A (100) slab of monoclinic Mo$_{2}$N$_{3}$ in C2/m, monoclinic was studied in DFT-r2SCAN, where its vacuum work function equals 4.40 eV.
TmAuSi in P-6m2 was studied in DFT-r2SCAN, where its mean atomic volume equals 19.3 A^3/atom.
The (001) surface of CsPt2Si2 in I4/mmm was studied in DFT-r2SCAN, where its vacuum work function equals 0.84 eV.
Within PET-MAD, on a structure that it relaxed and DFT didn't, a (10$\bar{1}$2) slab of hexagonal YPt$_{2}$Sn in P6$_{3}$/mmc, hexagonal is found to have an O adsorption energy from a machine-learned potential (structure relaxed with the same potential) of -1.12 eV, an adsorption energy E$_{ads}$ of CO (structure optimized and energy computed with a machine-learning interatomic potential) of -1.45 eV and an adsorption energy difference E$_{ads}$(O) − E$_{ads}$(CO) from MLIP relaxations of 0.32 eV.
orthorhombic Ni$_{6}$InTe$_{2}$ in Cmcm, orthorhombic was studied in r2SCAN+rVV10, where its E$_{form}$ equals -0.11 eV/atom.
Within r2SCAN+rVV10, tetragonal Al$_{2}$GeS$_{4}$ in I4, tetragonal is found to have a mean atomic volume of 21.6 A^3/atom.
Within DFT-r2SCAN, monoclinic TcNi$_{3}$Ge$_{4}$ in Pm, monoclinic is found to have a ρ of 8.45 g cm⁻³, a formation energy ΔE$_{cp}$ relative to the most competing phases of 38 meV/atom, an energy of cohesion of 4.68 eV/atom and a DOS at E$_{F}$ of 0.30 per eV per atom.
Within DFT-r2SCAN, ScIr2B2 in Fddd is found to have a ρ of 10.86 g cm⁻³, a formation energy ΔE$_{cp}$ relative to the most competing phases of 95 meV/atom, an energy of cohesion of 6.85 eV/atom and a DOS at E$_{F}$ of 0.51 per eV per atom.
hcp Ru was studied in DFT-PBE, where its E$_{form}$ equals 0.00 eV/atom.
trigonal Li$_{2}$ZrF$_{6}$ in P$\bar{3}$1m, trigonal was studied in DFT-HSE06, where its calculated E$_{g}$ (direct) equals 9.12 eV.
Within VASP (PBE, half hole), the Cl–Si(O)(O)–CH$_{2}$–Si–OH dimer system subjected to +0.5% applied strain is found to have an O 1s binding energy shift of -0.09 eV and a shift in 2p binding energy of the Si atom on the right of 1.18 eV.
Within DFT-PBE, LaTaN2 in P4/nmm is found to have a ρ of 9.17 g cm⁻³, an energy of cohesion of 6.81 eV/atom and a DOS at E$_{F}$ of 0.35 per eV per atom.
tetragonal BaSr$_{2}$TiO$_{5}$ in P4/mmm, tetragonal was studied in DFT-r2SCAN, where its ρ equals 5.28 g cm⁻³, its formation energy ΔE$_{cp}$ relative to the most competing phases equals 39 meV/atom and its energy of cohesion equals 5.93 eV/atom.
Within DFT-r2SCAN, triclinic K$_{5}$Na(IO$_{3}$)$_{6}$ in P1, triclinic is found to have a mean atomic volume of 17.5 A^3/atom.
Within DFT-r2SCAN, trigonal NaLiScO$_{2}$F in P3m1, trigonal is found to have a net spin moment of 0.00 μB/atom.
Within RPBE, a (010) slab of orthorhombic Pr$_{3}$Pt$_{2}$P in Cmmm, orthorhombic is found to have a hydrogen adsorption energy calculated with the RPBE functional of -0.34 eV, an energy of adsorption of CH$_{3}$ (GGA-RPBE) of 0.77 eV and a RPBE ΔΔE_ads (H − CH$_{3}$) of -1.11 eV.